Computed values

- MnFeCl4 [C2/m], sheet, 1 layer: rVV10 net magnetic moment 1.50 μB/atom